Within Stillinger-Weber (force field), Hg3S2Se (space group P3m1) is found to have an average volume per atom of 26.1 A^3/atom.
Within PBE+SOC, simple cubic Bi (external pressure of 1 GPa) is found to have a density of states within about 0.2 eV of the Fermi energy of 0.600 states/eV per atom and a Fermi-surface average of vF of 11.84 10⁵ m/s.
Ga2BeO4 (space group P2_1/m) ((001) biaxial strain, ε = +2.4%) was studied in DFT-PBE, where its longest Ga–neighbour distance in the first coordination sphere equals 1.914 Å and its lattice strain perpendicular to the (001) planes equals -2.396 %.
ScCu2AlO4 (space group C2/m) (+1.5% biaxial strain in the (001) plane) was studied in DFT-PBEsol, where its mean in-plane stress σ∥ (positive = tensile) equals 4.663 GPa.
Within DFT-PBE, Sr4AlTaO8 (space group C2/m) is found to have an average volume per atom of 14.0 A^3/atom.
Within DFT (LDA), ReTa2NbS8 (space group P3m1) is found to have a density of states within about 0.4 eV of the Fermi energy of 0.627 states/eV per atom.
NiCoGeSi (space group Pmc2_1) was studied in DFT (LDA), where its average volume per atom equals 12.0 A^3/atom.
Within PET-MAD-S 1.6 (machine-learned potential), GaRbF4 (space group I-4m2) (constrained to the CsGaF4 lattice) is found to have a bulk modulus K of 8 GPa.